{"formula": "Y5Ga3", "sg": "P63/mcm, no. 193", "xc": "r2SCAN", "cell parameter a [Å]": 8.610, "lattice parameter c [Å]": 6.578, "mass per unit volume [g/cm³]": 5.141, "avg. NN distance r_NN [Å]": 3.027, "experiment": "a = 8.567, c = 6.468 Å (Si3Mn5 type)"}